CdBi2Te2Se2 in C2; LDA; bulk modulus 38 GPa
AuO in P42/mmc; r²SCAN; frequency of the lowest Γ-point optical mode (negative values denote imaginary frequencies) 104.8 cm^-1
PbZn3S2Se2 in Pm, at the lattice parameters of HgZn3S2Se2; HISS; theoretical minimum direct band gap 2.755 eV
W2RhCu in I4/mmm; GGA-PBEsol; direction-averaged resistivity scaling figure of merit (ρ0λ) 7.003 10⁻¹⁶ Ω m²; product of resistivity and electron mean free path in the ab plane 5.969 10⁻¹⁶ Ω m²; ρ0λ along c 10.72 10⁻¹⁶ Ω m²; polycrystalline Poisson's ratio ν (Hill average) 0.372
CsAuMgTe2 in Cmme; r2SCANh; theoretical minimum direct band gap 3.271 eV
BaPbS2 in Pm; r²SCAN; volume 31 Å^3/atom
AgBiO2 in R-3m; mBEEF; volume 19 Å^3/atom
LaGe2 (lanthanum digermanide) in R-3m; HSEsol; theoretical band gap Eg 0.0 eV [measured: LaGe2 (phase not stated): band gap 0 eV (a metal, no gap)]